crystal & system & method & remark & mean O 1s ΔBE (initial state, same atoms, defective minus defect-free) [eV] \\
\hline
low-density non-crystalline InGaZnO$_4$ (mass density 5.24 g/cm³) & 12 O atoms (those within 4 Å of the defect) at an O vacancy (charge +2; the missing O was bonded to 2 In, 1 Ga and 1 Zn; nearest metals Zn at 1.9 Å, Ga at 2.0 Å, In at 2.3 Å, In at 3.1 Å and In at 3.6 Å) & r2SCAN & not checked against measurements; a learned potential made the glass; includes a lasting rearrangement of the glass; without the cell's charged background, about 0.2 eV higher per unit of positive charge & 0.09 \\